DFT results

CsH in I4/mcm; DFT (r2SCAN); net magnetic moment: 0.0 μB per atom
Lu2InN3 in P-3m1; G₀W₀@r2SCAN; calculated excess of the least direct gap over the band gap by G0W0, before the exciton: 0.90 eV
KCuMnO3 in C2/c, #15; DFT (r2SCAN); formation energy: -1.5 eV per atom
CaY2ZrO6 in R3, #146; DFT (r2SCAN); net magnetic moment: 0.0 μB per atom
PrMn2Si2 in I4/mmm, #139; DFT (r2SCAN) (remark: 4f moments left out); net magnetic moment: 0.0 μB per atom
K2Cr4O13 in C2, #5; hybrid DFT (HSE06); calculated band gap: 3.4 eV
Ba2AcTaO6 in C2/m; derived from G0W0 with the Bethe-Salpeter equation (from r2SCAN); calculated mismatch between the optical gap and 5.2 eV: 0.36 eV
MnFeTe2 in P-4m2, #115; DFT (r2SCAN); formation energy: -0.3 eV per atom